Computed values

[DFT (r2SCAN)] tetragonal Fe3CoAl4 (P4/mmm, No. 123): heat of formation = -0.30 eV atom⁻¹
[DFT (r2SCAN)] monoclinic CuZn2O3 (P2/m, No. 10) (remark: the magnetic order is undecided): magnetic moment = 0.00 Bohr magnetons per atom
[r2SCAN+rVV10] cubic NaIn4PbSb3 (P-43m, No. 215): heat of formation = -0.15 eV atom⁻¹
[r2SCAN+rVV10] orthorhombic Ti2SeS2 (Cmc21, No. 36): theoretical bandgap = 0.00 eV
[r2SCAN+rVV10] tetragonal TiSn3Sb5 (P4/m, No. 83): heat of formation = -0.09 eV atom⁻¹
[the RPA on formation and cohesion (on r2SCAN's orbitals)] monoclinic SnTeS4 (P2/m, No. 10): RPA cohesive energy = 2.92 eV atom⁻¹
[a learned potential, on a structure that the potential relaxed and DFT didn't] orthorhombic SnS3 (I212121, No. 24): V_MLIP (MLIP-relaxed geometry, not DFT-relaxed) = 25.55 Å³ per atom, ΔE_f with both energy and relaxation from an ML potential instead of DFT = -0.267 eV atom⁻¹, MLIP energy above competing phases (MLIP-relaxed structure, no DFT relaxation) = 124 meV atom⁻¹
[DFT (r2SCAN)] tetragonal ZrMn4Si2 (P42/mnm, No. 136), (210) slab: surface energy σ = 1.97 J/m²
[r2SCAN+rVV10] orthorhombic ScInSe3 (F222, No. 22): heat of formation = -1.29 eV atom⁻¹
[DFT (r2SCAN)] Cu2Zn (Fm-3m): bulk modulus B = 142 GPa
[r2SCAN+U] rhombohedral Ni3MnFeGaO8 (R3m, No. 160), (11-23) slab: surface energy σ = 1.66 J/m²
[r2SCAN+rVV10] monoclinic AlTiNS2 (Pm, No. 6): mass density = 3.38 g/cm^3, signed distance to the hull of all other phases (positive above) = 75 meV atom⁻¹, cohesive energy of the solid = 5.43 eV atom⁻¹, N(E_F) = 0.10 per eV per atom